{"compound": "ordered In0.4Al0.6P0.8Sb0.2", "space_group": "#160", "system": "(11-20) plane strained biaxially by +2%, remaining dimensions unchanged", "method": "DSH", "theoretical minimum direct band gap [eV]": 0.999}